Simulation summary

r2SCAN+rVV10 predicts that Al2HgTe3Se (space group P1) has an Al–Se nearest-neighbor distance of 2.40 Å, an Al–Te nearest-neighbor distance of 2.63 Å and a Hg–Se nearest-neighbor distance of 2.76 Å.